Task: estimate the r2SCAN result for Zr3Cu2Zn9 (Immm).
Answer: field gradient Vzz (Cu) -1.63 ×10²¹ V/m², field gradient's asymmetry (Cu) 0.19, quadrupole coupling size (Cu) 8.66 MHz and highest NQR line (Cu) 4.36 MHz